We ran PBE phonon scattering with HSE06-matched bands in an energy-diffusion equation on 0.5 µm of InP, doped to 1e16 cm⁻³ and found that its electron drift velocity at the breakdown field is 0.548 10⁷ cm/s.